Pd6Cu5Ge (palladium copper germanide), (010) thin film, ≈13-Å-thick layer with the outermost Cu substituted by Ni, indices in the ordered crystal's lattice basis; HSE06 hybrid DFT; density of states within about 0.2 eV of the Fermi level: 0.236 states/eV per atom; spin polarisation near the Fermi level: 3.45 %; largest spin moment on one atom: 1.053 μB